Within RPBE//r²SCAN+rVV10, the etch step (*O)3Si(OH) + HF(g) + HF(g) → (*O)3SiF + HF(g) + H2O(g) (HF replacing OH, with a second HF as the proton's relay) on OH-terminated a-SiO2, 4.1 OH/nm² (at one SiO₄ unit with initial-state Si–O distances of 1.60, 1.63, 1.64 and 1.64 Å, lateral cell area 1.45 nm²) (remark: not checked against measurements; one patch of a glass that a learned potential made; one site of one small amorphous model; the surface is metastable, as it has a lower form) is found to have a ΔE_co-ads of the two molecules prior to reaction (negative means binding) of -0.70 eV, an E_rxn, isolated reactants to isolated products of -0.34 eV, a reaction energy with products still adsorbed, relative to the separated reactants of -1.12 eV and an E_des,total (both gaseous products) of 0.78 eV.